According to DFT-LDA, L21 MgNi2Sn has a calculated bandgap energy of 0.00 eV. At the GGA-PBEsol level, InAl3Sb2As2 (space group P-4m2, tetragonal) shows a bulk modulus B_0 of 58 GPa. At the GGA-PBEsol level, TiNbC2 (space group P4/nmm, tetragonal) (2 + 2 superlattice) shows a volumetric mass density of 6.511 g/cm^3, a ⟨d_NN⟩ of 2.141 Å, a lattice parameter a of 3.101 Å, a lattice parameter c of 8.742 Å, an average distance from Ti to its 6 nearest neighbors of 2.180 Å and an average distance from Nb to its 6 nearest neighbors of 2.201 Å. According to r2SCAN+rVV10, SrLaBi (space group Imm2) (remark: doubtful: it includes the strain energy of another functional's geometry) has an E_mix (ref. Sr2Bi and La2Bi, both I4/mmm) of 113.4 meV atom⁻¹. According to r2SCAN meta-GGA, TiRhAl2 (space group P4/mmm, tetragonal) has a Debye characteristic temperature from elastic data of 484.1 K. According to DFT-LDA, BeZnS2 (space group P-4m2, tetragonal) (-2.4% uniaxial strain along [100]) has a volume of 15.9 A^3/atom. At the r2SCAN+D4 level, K7NaS4 (space group P-43m) (remark: doubtful) shows a harmonic mean of the directional hole effective masses of 3.347 mₑ. At the DFT-LDA level, K4HI3 (space group Pm-3m, cubic) shows a bulk modulus B_0 of 16 GPa.